Calculated properties

slab model of the tetragonal HfO2 (112) surface (P42/nmc, free-standing, 8 cation layers), 2 oxygen per 36 Å² of each face exchanged for 2 fluorine apiece, indices for lattice parameters 3.6, 3.6 and 5.2 Å / r²SCAN+rVV10 (remark: not checked against measurements; the bare film is only metastable; it may have no barrier to the lower form; only metastable) / substitution energy per O replaced with 2 F, relative to the clean slab, with HF as reactant and H2O as by-product (negative if exothermic): -2.907 eV / ionization energy shift with respect to the bare film (referenced to the bulk band edge, average of both faces): 3.29 eV
Pca2_1 Hf0.5Zr0.5O2 (101) slab in vacuum (8 cation layers), polar axis along [001], Hf and Zr ordered in alternate layers, 1×2 supercell, F⁻ adsorbates (positive face) paired with substitutional F_O (negative face), 3 of each per 74 Å² / LDA on r²SCAN+rVV10 geometries (remark: not checked against measurements; includes the effect of the field from its faces' net charge; the bare film is only metastable) / reaction energy per pair of surface charges added to the bare film, consuming HF and releasing H2O (negative = favorable): -3.294 eV
Pca2_1 ZrO2 (001) slab in vacuum (3 cation layers), P ∥ c, F⁻(ads) on the P+ face and substitutional F_O on the P− face, 1 of each per 27 Å² cell / r²SCAN on r²SCAN+rVV10 geometries (remark: not checked against measurements; the bare film is only metastable) / reaction energy per pair of surface charges added to the bare film, consuming HF and releasing H2O (negative = favorable): -4.015 eV